First-principles data

## HfTiN2Br2 [P2/m]
r2SCAN+D3(BJ) results
mean distance from Ti to its 4 nearest neighbours: 2.016 Å
mean distance from Hf to its 4 nearest neighbours: 2.130 Å